Computed values

| Formula | Space group | Case | Functional | Remark | Result |
|---|---|---|---|---|---|
| LaPd8In2 | P-1 | (010) surface, 18.5 Å film | AM05 | - | near-Fermi-level density of states (DOS, window half-width ≈ 0.2 eV) 0.418 states/eV per atom |
| Ag5Al | Cm, no. 8 | Si substitutional on Al, 1 in 6 | HSEsol | - | near-Fermi-level density of states (DOS, window half-width ≈ 0.4 eV) 0.225 states/eV per atom |
| ordered PtS0.4Se1.2Te0.4 | Cm, no. 8 | neutral Pt vacancy (next to 2 S, 3 Se and 1 Te), 30-atom cell | rVV10 | - | near-Fermi-level density of states (DOS, window half-width ≈ 0.4 eV) 0.364 states/eV per atom |
| N3ScZr2 | P-3m1, no. 164 | (10-10) slab, 8.3 Å film | r2SCAN | - | ⟨dNN⟩ 2.108 Å; slab thickness between the outermost nuclei 7.135 Å; shortest interatomic contact 1.961 Å |
| Mg4PdAu2 | R-3m | (0001) surface, 14.6 Å film | HSEsol | - | work function φ 3.53 eV |
| ZrSiO4 | I41/amd | Mo substituting for Zr, 1 in 6 | r2SCAN | - | unit-cell edge length a 6.599 Å; c 5.990 Å; average nearest-neighbor distance at the 8-coordinate dopant site 2.189 Å; volumetric strain based on volume per atom -0.720 % |
| CuSnZr | Pnma, no. 62 | (0 1 0) slab, 4.3 Å film | r2SCAN | - | calculated Eg 0.00 eV |
| AsFe2Ni | I-4, no. 82 | (1 1 0) slab, 12.9 Å film | HSE06 | doubtful | work function φ 4.29 eV |
| SrMg11Pt | C2/m | La substituting for Sr, 1 in 4 | vdW-DF-C09 | doubtful: it includes the strain energy of another functional's geometry | substitution energy -0.12 eV |
| Sn4SiGe5 | Cm | neutral Sn vacancy (site 3 of 4), 30-atom cell, from the pure elements | r²SCAN+SOC | doubtful: it includes the strain energy of another functional's geometry | E_form 1.71 eV |
| Fe2GaAl | Fm-3m | neutral Ga vacancy, 32-atom cell, from the pure elements | PET-OMat-S (machine-learned potential) | - | E_form 1.75 eV |
| diindium selenide (In2Se) | P6_3/mmc, no. 194 | neutral Se vacancy, 24-atom cell | AM05 | - | near-Fermi-level density of states (DOS, window half-width ≈ 0.4 eV) 0.359 states/eV per atom |